We ran AM05 on a gold-for-palladium substitution (next to 12 Pd) in Ca-Pd compound CaPd7 [Fm-3m] (1 in 28) and found that its density of states within about 0.4 eV of the Fermi energy is 1.161 states/eV per atom. We ran vdW-DF3-opt1 on Ta2AlC MAX phase [P63/mmc] (remark: doubtful: it includes the strain energy of another functional's geometry) and found that its ΔEf is -0.58 eV atom⁻¹. When a hafnium-for-niobium substitution (8-fold site) in Nb-W compound Nb5W4 [I4/mmm] (1 in 15) is calculated with HSE06, the density of states within about 0.4 eV of the Fermi energy is 0.705 states/eV per atom. When a zinc-for-gallium substitution in V-Fe-Ga compound VFe6Ga [P4/mmm] (1 in 4) is calculated with PET-OMat-S (machine-learned potential), the ΔE_sub is 0.59 eV. We ran PBEsol on the Fe-Pt-Ni compound FePtNi [C2] and found that its theoretical bandgap is 0.00 eV. We ran optB88-vdW on a rhodium-for-germanium substitution (site 1 of 2) in platinum germanide (Pt2Ge) [P31m] (1 in 9) (remark: doubtful: it includes the strain energy of another functional's geometry) and found that its ΔE_sub is 1.99 eV. When the (11-20) surface of YVN2 [P63/mmc] (6.1 Å film) is calculated with r²SCAN (remark: doubtful), the electron work function is 2.45 eV. When a neutral Fe vacancy (next to 6 Co and 6 Fe) in Fe2Co2Pt [R3m] (35-atom cell, from the pure elements) is calculated with PET-OMat-S (machine-learned potential), the E_f is 1.80 eV.